Calculated properties

| formula | case | method | remark | thermochemical threshold energy at 0 K [eV] |
|---|---|---|---|---|
| gas-phase dissociative electron attachment e⁻ + SiH2(OEt)2 → SiH(OEt)2⁻ + H | - | r2SCAN-D4//ωB97X-D3(BJ) | not checked against measurements | 2.68 |
| gas-phase DI channel e⁻ + SiCl2(OH)2 → 2e⁻ + SiCl(OH)2⁺ + Cl | - | PBE0-D3(BJ)//ωB97X-D3(BJ) | not checked against measurements | 12.05 |
| gas-phase dissociative ionization e⁻ + ZnH(vinyl) → ZnH⁺ + C2H3 + 2 e⁻ | - | ωB97M-V//ωB97X-D3(BJ) | not checked against measurements | 11.28 |
| dissociative electron attachment to gas-phase AcOH forming OH⁻ and CH3CO | parent molecule: acetic acid | CCSD(T)//ωB97X-D3(BJ) | not checked against measurements | 2.85 |
| gas-phase ion-pair formation e⁻ + Mg(vinyl)2 → Mg(vinyl)⁺ + C2H3⁻ + e⁻ | - | PBE0-D3(BJ)//ωB97X-D3(BJ) | not checked against measurements | 9.14 |
| gas-phase dissociative electron attachment e⁻ + Zr(SiMe3)Cl3 → ZrCl3⁻ + SiMe3 | - | B2GP-PLYP-D3(BJ)//ωB97X-D3(BJ) | not checked against measurements; a ground state's spin is unsure; spin-contaminated | 1.23 |
| electron-impact fragmentation of GeBr3I gas into the cation GeBr2I⁺ and the atomic anion Br⁻ | - | B2GP-PLYP-D3(BJ)//ωB97X-D3(BJ) | not checked against measurements | 7.65 |
| gas-phase dissociative ionization e⁻ + Al(iBu)2 → Al(iBu)⁺ + iBu + 2 e⁻ | - | PBE0-D3(BJ)//ωB97X-D3(BJ) | not checked against measurements | 8.88 |
| the gas-phase dissociative electron attachment e⁻ + CoMe(CO)3 → Co(CO)3⁻ + CH3 | - | ωB97M-V//ωB97X-D3(BJ) | not checked against measurements; far from the other functionals; the double hybrid and the other functionals disagree; a ground state's spin is unsure | 0.33 |
| gas-phase ion-pair formation e⁻ + MoCp(NO) → MoCp⁺ + NO⁻ + e⁻ | - | r2SCAN-D4//ωB97X-D3(BJ) | not checked against measurements; a ground state's spin is unsure | 9.40 |
| Sn(NH2)3⁻ + Cl dissociation channel of electron attachment to an isolated SnCl(NH2)3 molecule | - | PBE0-D3(BJ)//ωB97X-D3(BJ) | not checked against measurements | 1.99 |
| gas-phase ion-pair formation e⁻ + GaMe2(OtBu) → GaMe(OtBu)⁺ + CH3⁻ + e⁻ | - | ωB97M-V//ωB97X-D3(BJ) | not checked against measurements | 9.37 |